Computed values

| compound | theory | remark | electron barrier [eV] | hole barrier [eV] |
|---|---|---|---|---|
| Cmcm ZrSi2(010)/F-43m ZrCoBi(110) | r²SCAN+rVV10 with HSE06 band edges | this method failed a lab check: a barrier's change between two metals on one substrate | 0.327 | 0.968 |